HSE run on β-gallium oxide, Cl_O-Fe_Ga associate, charge +1, spin 5/2, on the O site with 3 Ga at a mean 1.91 Å and the Ga site with 6 O at a mean 2.00 Å, about C1 symmetry, nucleus: O with 2 Ga at 1.84 to 1.85 Å and 1 Fe at 1.93 Å, 1.93 Å from the atom with the most spin finished: oxygen-17 hyperfine interaction tensor eigenvalue closest to zero = -12.1 MHz, principal component of A(¹⁷O) with the second-largest magnitude = -15.8 MHz, oxygen-17 hyperfine interaction tensor eigenvalue farthest from zero = -19.0 MHz, core-polarization contribution to the ¹⁷O isotropic hyperfine coupling constant = 3.28 MHz
HSE run on cubic yttrium oxide, Cu_Y, charge +1, spin 1/2, on the Y site with 6 O at a mean 2.28 Å, about C1 symmetry, nucleus: O with 4 Y at 2.28 to 2.37 Å, 2.7 Å from the atom with the most spin finished: oxygen-17 hyperfine interaction tensor eigenvalue closest to zero = -2.49 MHz, principal component of A(¹⁷O) with the second-largest magnitude = -2.72 MHz, oxygen-17 hyperfine interaction tensor eigenvalue farthest from zero = -57.7 MHz, core-polarization contribution to the ¹⁷O isotropic hyperfine coupling constant = 15.7 MHz
HSE run on magnesium oxide, Tc_Mg, charge +1, spin 1, about D4h symmetry, nucleus: O with 1 Tc at 2.05 Å and 5 Mg at 2.14 to 2.19 Å, 2.05 Å from the atom with the most spin, mean of 2 alike finished: oxygen-17 hyperfine interaction tensor eigenvalue closest to zero = -6.23 MHz, principal component of A(¹⁷O) with the second-largest magnitude = -6.23 MHz, oxygen-17 hyperfine interaction tensor eigenvalue farthest from zero = 6.41 MHz, core-polarization contribution to the ¹⁷O isotropic hyperfine coupling constant = 5.17 MHz
HSE run on monoclinic hafnium oxide (P21/c, no. 14), Os_Hf, charge 0, spin 1, about C1 symmetry, nucleus: O with 1 Os at 2.09 Å and 3 Hf at 2.16 to 2.29 Å, 2.09 Å from the atom with the most spin finished: oxygen-17 hyperfine interaction tensor eigenvalue closest to zero = -0.61 MHz, principal component of A(¹⁷O) with the second-largest magnitude = -8.04 MHz, oxygen-17 hyperfine interaction tensor eigenvalue farthest from zero = -9.86 MHz, core-polarization contribution to the ¹⁷O isotropic hyperfine coupling constant = 2.85 MHz
HSE run on rutile titanium dioxide (P42/mnm, no. 136), Mo_Ti, charge +1, spin 1/2, about Cs symmetry, nucleus: O with 1 Mo at 1.96 Å and 2 Ti at 1.97 to 2.01 Å, 1.96 Å from the atom with the most spin, mean of 2 alike (remark: its structure isn't quite that of the measured centre) finished: oxygen-17 hyperfine interaction tensor eigenvalue closest to zero = 7.54 MHz, principal component of A(¹⁷O) with the second-largest magnitude = 10.5 MHz, oxygen-17 hyperfine interaction tensor eigenvalue farthest from zero = -12.8 MHz, core-polarization contribution to the ¹⁷O isotropic hyperfine coupling constant = 3.13 MHz
HSE run on monoclinic ZrO2 (P21/c), F on O's site next to Mg on Zr's site, charge 0, spin 1/2, on the O site with 3 Zr at a mean 2.09 Å, about C1 symmetry, nucleus: O with 1 Mg at 2.18 Å and 2 Zr at 2.20 to 2.25 Å, with the most spin (remark: this charge is never the stable one) finished: oxygen-17 hyperfine interaction tensor eigenvalue closest to zero = 83.9 MHz, principal component of A(¹⁷O) with the second-largest magnitude = 84.5 MHz, oxygen-17 hyperfine interaction tensor eigenvalue farthest from zero = -299 MHz, core-polarization contribution to the ¹⁷O isotropic hyperfine coupling constant = 109 MHz
HSE run on ZrSiO4 (I41/amd), vacancy of Si, charge 0, spin 1, about C1 symmetry, nucleus: O with 1 O at 1.20 Å and 2 Zr at 2.46 to 2.68 Å, 1.2 Å from the atom with the most spin (remark: a lower, rearranged state exists; the state is in doubt) finished: oxygen-17 hyperfine interaction tensor eigenvalue closest to zero = 42.0 MHz, principal component of A(¹⁷O) with the second-largest magnitude = -67.4 MHz, oxygen-17 hyperfine interaction tensor eigenvalue farthest from zero = -76.8 MHz, core-polarization contribution to the ¹⁷O isotropic hyperfine coupling constant = 61.1 MHz
HSE run on cubic indium oxide, Mg_In-Zr_In associate, charge +1, spin 1/2, on the In site with 6 O at a mean 2.18 Å and the In site with 6 O at a mean 2.19 Å, about C1 symmetry, nucleus: O with 4 In at 2.13 to 2.32 Å, 2.66 Å from the atom with the most spin finished: oxygen-17 hyperfine interaction tensor eigenvalue closest to zero = 3.37 MHz, principal component of A(¹⁷O) with the second-largest magnitude = 3.80 MHz, oxygen-17 hyperfine interaction tensor eigenvalue farthest from zero = -56.4 MHz, core-polarization contribution to the ¹⁷O isotropic hyperfine coupling constant = 17.4 MHz
HSE run on IGZO (P2/m, no. 10), Li_Zn-F_i associate, Ga and Zn ordered in rows, charge +1, spin 3/2, about C1 symmetry, nucleus: O with 2 Ga at 1.83 to 2.05 Å and 1 Zn at 2.21 Å, with the most spin finished: oxygen-17 hyperfine interaction tensor eigenvalue closest to zero = 17.9 MHz, principal component of A(¹⁷O) with the second-largest magnitude = 18.0 MHz, oxygen-17 hyperfine interaction tensor eigenvalue farthest from zero = -84.4 MHz, core-polarization contribution to the ¹⁷O isotropic hyperfine coupling constant = 29.4 MHz
HSE run on hexagonal La2O3 (P-3m1), Hf on La's site next to Sr on La's site, charge +1, spin 1/2, about C1 symmetry, nucleus: O with 1 Hf at 2.01 Å and 3 La at 2.52 to 2.81 Å, part of the defect, 2.42 Å from the atom with the most spin (remark: a lower, rearranged state exists) finished: oxygen-17 hyperfine interaction tensor eigenvalue closest to zero = -4.29 MHz, principal component of A(¹⁷O) with the second-largest magnitude = -5.40 MHz, oxygen-17 hyperfine interaction tensor eigenvalue farthest from zero = -114 MHz, core-polarization contribution to the ¹⁷O isotropic hyperfine coupling constant = 31.6 MHz
HSE run on α-Al2O3 (R-3c), Y on Al's site next to interstitial O, charge +1, spin 1/2, about C1 symmetry, nucleus: O with 3 Al at 1.82 to 1.95 Å and 1 Y at 2.08 Å, 2.38 Å from the atom with the most spin finished: oxygen-17 hyperfine interaction tensor eigenvalue closest to zero = -1.12 MHz, principal component of A(¹⁷O) with the second-largest magnitude = -1.19 MHz, oxygen-17 hyperfine interaction tensor eigenvalue farthest from zero = -15.5 MHz, core-polarization contribution to the ¹⁷O isotropic hyperfine coupling constant = 3.54 MHz
HSE run on quartz-type germanium dioxide, Hf_Ge, charge +1, spin 1/2, about C1 symmetry, nucleus: O with 1 Ge at 1.85 Å and 1 Hf at 2.11 Å, with the most spin finished: oxygen-17 hyperfine interaction tensor eigenvalue closest to zero = 79.1 MHz, principal component of A(¹⁷O) with the second-largest magnitude = 80.6 MHz, oxygen-17 hyperfine interaction tensor eigenvalue farthest from zero = -303 MHz, core-polarization contribution to the ¹⁷O isotropic hyperfine coupling constant = 108 MHz
HSE run on HfSiO4 (I41/amd), Ti on Hf's site, charge -2, spin 1, about Cs symmetry, nucleus: O with 1 Si at 1.60 Å, 1 Hf at 2.12 Å and 1 Ti at 2.12 Å, 2.12 Å from the atom with the most spin finished: oxygen-17 hyperfine interaction tensor eigenvalue closest to zero = 5.12 MHz, principal component of A(¹⁷O) with the second-largest magnitude = 5.38 MHz, oxygen-17 hyperfine interaction tensor eigenvalue farthest from zero = 5.59 MHz, core-polarization contribution to the ¹⁷O isotropic hyperfine coupling constant = 0.19 MHz
HSE run on α-quartz silica (P3221, no. 154), C_Si-S_O associate, charge +1, spin 1/2, about C1 symmetry, nucleus: O with 2 Si at 1.61 to 1.62 Å, 2.96 Å from the atom with the most spin finished: oxygen-17 hyperfine interaction tensor eigenvalue closest to zero = 2.22 MHz, principal component of A(¹⁷O) with the second-largest magnitude = 2.26 MHz, oxygen-17 hyperfine interaction tensor eigenvalue farthest from zero = -9.12 MHz, core-polarization contribution to the ¹⁷O isotropic hyperfine coupling constant = 2.90 MHz
HSE run on HZO (Pc, no. 7), Mn_Hf, polar orthorhombic phase, Hf and Zr in alternate (001) planes, charge -2, spin 5/2, about C1 symmetry, nucleus: O with 2 Zr at 1.97 to 2.07 Å and 1 Mn at 2.21 Å, 2.21 Å from the atom with the most spin, mean of 2 alike finished: oxygen-17 hyperfine interaction tensor eigenvalue closest to zero = -5.66 MHz, principal component of A(¹⁷O) with the second-largest magnitude = -5.86 MHz, oxygen-17 hyperfine interaction tensor eigenvalue farthest from zero = -9.03 MHz, core-polarization contribution to the ¹⁷O isotropic hyperfine coupling constant = 0.52 MHz
HSE run on c-boron nitride, C_B-O_N associate, charge +1, spin 1/2, about C3v symmetry, nucleus: O with 3 B at 1.53 Å, part of the defect, 2.16 Å from the atom with the most spin finished: oxygen-17 hyperfine interaction tensor eigenvalue closest to zero = -95.6 MHz, principal component of A(¹⁷O) with the second-largest magnitude = -95.6 MHz, oxygen-17 hyperfine interaction tensor eigenvalue farthest from zero = -136 MHz, core-polarization contribution to the ¹⁷O isotropic hyperfine coupling constant = 9.26 MHz